First-principles data

At the DFT (PBEsol) level, Ta2O5 (Pmmn) (+3% uniaxial strain along [001], other dimensions held) shows a mean nearest-neighbour distance of 1.896 Å, a shortest Ta–neighbor distance in the first coordination shell of 1.841 Å and a longest Ta–neighbour distance in the first coordination sphere of 2.197 Å.
According to DFT (PBE), ZnBi2O6 (No. 136) (biaxially strained by +3% in the (001) plane, cell otherwise fixed) has a mean nearest-neighbour distance of 2.150 Å, a shortest O–neighbor distance in the first coordination shell of 2.140 Å and a longest O–neighbour distance in the first coordination sphere of 2.221 Å.
According to DFT (PBEsol), TiMoSi4 (F222) (+2% uniaxial strain along [100], other dimensions held) has a mean nearest-neighbour distance of 2.515 Å, a shortest Ti–neighbor distance in the first coordination shell of 2.544 Å and a longest Ti–neighbour distance in the first coordination sphere of 3.183 Å.
According to DFT (PBE), VTaC2 (R-3m) (+2.25% uniaxial strain along [0001], other dimensions held) has a mean nearest-neighbour distance of 2.167 Å, a shortest V–neighbor distance in the first coordination shell of 2.150 Å and a longest V–neighbour distance in the first coordination sphere of 2.150 Å.
According to PBE+D3(BJ), As2P5Br3 (Cm) (on the lattice of As2P5Cl3) has a mean nearest-neighbour distance of 2.423 Å and a mean distance d_avg of the 2 nearest atoms from the Br site of 2.703 Å.
At the DFT (PBEsol) level, BaPbTi2O6 (Pmm2) (on the lattice of BaPbZr2O6) shows a mean nearest-neighbour distance of 2.070 Å and a mean distance d_avg of the 6 nearest atoms from the Ti site of 2.103 Å.
At the r2SCAN meta-GGA level, TaNbO5 (No. 26) (biaxially strained by -2.25% in the (001) plane, cell otherwise fixed) shows a mean nearest-neighbour distance of 1.853 Å, a shortest Ta–neighbor distance in the first coordination shell of 1.821 Å and a longest Ta–neighbour distance in the first coordination sphere of 2.044 Å.
According to DFT (PBE), HgZnSe2 (No. 160) (in the HgZnS2 lattice) has a mean nearest-neighbour distance of 2.442 Å and a mean distance d_avg of the 4 nearest atoms from the Se site of 2.485 Å.
At the DFT (PBEsol) level, CaScGa8 (No. 12) ([001], [010] shear strain component = +0.75%) shows a mean nearest-neighbour distance of 2.614 Å, a shortest Ca–neighbor distance in the first coordination shell of 3.122 Å and a longest Ca–neighbour distance in the first coordination sphere of 3.960 Å.
According to DFT (PBEsol), a 2D form of TaWSe4 has a mean nearest-neighbour distance of 2.542 Å, a thickness excluding van der Waals radii of 3.386 Å, a lattice parameter a of 3.356 Å, a b-axis length of 5.815 Å and a mean distance d_avg of the 3 nearest atoms from the Se site of 2.556 Å.
According to DFT (PBEsol), BaPbSn2O6 (P4/mmm) (+1.2% shear strain between [110] and [001]) has a mean nearest-neighbour distance of 2.209 Å, a shortest Pb–neighbor distance in the first coordination shell of 2.863 Å and a longest Pb–neighbour distance in the first coordination sphere of 2.897 Å.
According to DFT (PBEsol), SnSiC2 (No. 115) (biaxially strained by +1% in the (100) plane, cell otherwise fixed) has a mean nearest-neighbour distance of 1.993 Å, a shortest Si–neighbor distance in the first coordination shell of 1.936 Å and a longest Si–neighbour distance in the first coordination sphere of 1.946 Å.
At the DFT (PBEsol) level, In2AlP2Sb (Imm2) (on the lattice of In2AlAs2Sb) shows a mean nearest-neighbour distance of 2.591 Å and a mean distance d_avg of the 4 nearest atoms from the P site of 2.593 Å.
At the DFT (PBEsol) level, Sr4MgZr3O10 (No. 119) (in the Sr4MgTi3O10 lattice) shows a mean nearest-neighbour distance of 2.096 Å and a mean first-shell distance at the Zr site of 2.028 Å.
According to DFT (PBEsol), TlAlSb2 (No. 115) ([100], [001] shear strain component = +4.5%) has a mean nearest-neighbour distance of 2.720 Å, a shortest Tl–neighbor distance in the first coordination shell of 2.837 Å and a longest Tl–neighbour distance in the first coordination sphere of 2.874 Å.
At the DFT (PBE) level, BiInGa2O6 (No. 146) ([1-100], [0001] shear strain component = +3.6%) shows a mean nearest-neighbour distance of 2.041 Å, a shortest Ga–neighbor distance in the first coordination shell of 1.970 Å and a longest Ga–neighbour distance in the first coordination sphere of 2.153 Å.
At the DFT (PBEsol) level, a 2D form of GeO (in the NiO lattice) shows a mean nearest-neighbour distance of 2.124 Å, a thickness excluding van der Waals radii of 1.952 Å and a mean distance d_avg of the 4 nearest atoms from the Ge site of 2.124 Å.
At the DFT (PBE) level, CoNiPI (P3m1) (on the lattice of CoNiPBr) shows a mean nearest-neighbour distance of 2.239 Å and a mean distance d_avg of the 4 nearest atoms from the I site of 2.511 Å.
According to DFT-LDA, Pb2ZrSnO6 (No. 25) (in the Pb2ZrTiO6 lattice) has a mean nearest-neighbour distance of 2.087 Å and a mean distance d_avg of the 5 nearest atoms from the Sn site of 1.994 Å.
At the DFT (PBEsol) level, L10 NiFe (P4/mmm) (+3% biaxial strain in the (100) plane, other dimensions held) shows a mean nearest-neighbour distance of 2.467 Å, a shortest Ni–neighbor distance in the first coordination shell of 2.467 Å and a longest Ni–neighbour distance in the first coordination sphere of 2.541 Å.
At the DFT (PBE) level, Ti2NBr (No. 25) (biaxially strained by +1.5% in the (001) plane, cell otherwise fixed) shows a mean nearest-neighbour distance of 2.312 Å, a shortest Br–neighbor distance in the first coordination shell of 2.711 Å and a longest Br–neighbour distance in the first coordination sphere of 3.412 Å.
According to DFT (PBEsol), CoNiGeSi (No. 26) (uniaxial ε_[100] = -4.5%, ε_⊥ = 0) has a mean nearest-neighbour distance of 2.259 Å, a shortest Co–neighbor distance in the first coordination shell of 2.268 Å and a longest Co–neighbour distance in the first coordination sphere of 2.348 Å.
At the DFT (PBE) level, a 2D form of SnSb2Te4 (in-plane ε_xx = ε_yy = +0.8%) shows a mean nearest-neighbour distance of 3.087 Å, a thickness excluding van der Waals radii of 11.05 Å, a shortest Te–neighbor distance in the first coordination shell of 3.022 Å and a longest Te–neighbour distance in the first coordination sphere of 3.215 Å.
At the DFT (PBEsol) level, TiGeO4 (No. 166) (in the TiTaO4 lattice) shows a mean nearest-neighbour distance of 2.054 Å and a mean distance d_avg of the 8 nearest atoms from the Ge site of 2.109 Å.
At the DFT (PBEsol) level, SnSi5Ge6 (C2) (+2% biaxial strain in the (010) plane, other dimensions held) shows a mean nearest-neighbour distance of 2.444 Å, a shortest Si–neighbor distance in the first coordination shell of 2.423 Å and a longest Si–neighbour distance in the first coordination sphere of 2.473 Å.
At the DFT (PBE) level, inverse perovskite Sc3InN (biaxially strained by +1% in the (001) plane, cell otherwise fixed) shows a mean nearest-neighbour distance of 2.433 Å, a shortest Sc–neighbor distance in the first coordination shell of 2.235 Å and a longest Sc–neighbour distance in the first coordination sphere of 2.258 Å.
At the r2SCAN meta-GGA level, Cr3Si-type Nb3Pt (biaxially strained by +3% in the (111) plane, cell otherwise fixed) shows a mean nearest-neighbour distance of 2.709 Å, a shortest Pt–neighbor distance in the first coordination shell of 2.928 Å and a longest Pt–neighbour distance in the first coordination sphere of 2.967 Å.
At the PBE+D3(BJ) level, HfPtSe2Te2 (Pm) (on the lattice of HfZrSe2Te2) shows a mean nearest-neighbour distance of 2.631 Å and a mean distance d_avg of the 6 nearest atoms from the Pt site of 2.668 Å.
At the DFT (PBE) level, YIn2N3 (Immm) (on the lattice of YSc2N3) shows a mean nearest-neighbour distance of 2.303 Å and a mean distance d_avg of the 6 nearest atoms from the In site of 2.319 Å.
At the rev-vdW-DF2 level, PbO-type FeSe (in the FeTe lattice) shows a mean nearest-neighbour distance of 2.304 Å and a mean distance d_avg of the 4 nearest atoms from the Se site of 2.304 Å.
At the r2SCAN meta-GGA level, PbSrTi2O6 (Fm-3m) (+2% uniaxial strain along [001], other dimensions held) shows a mean nearest-neighbour distance of 2.134 Å, a shortest Sr–neighbor distance in the first coordination shell of 2.777 Å and a longest Sr–neighbour distance in the first coordination sphere of 2.805 Å.
At the DFT (PBE) level, a 2D form of Ge2SSe (in-plane ε_xx = ε_yy = +4.8%) shows a mean nearest-neighbour distance of 2.464 Å, a thickness excluding van der Waals radii of 2.479 Å, a shortest Ge–neighbor distance in the first coordination shell of 2.391 Å and a longest Ge–neighbour distance in the first coordination sphere of 2.668 Å.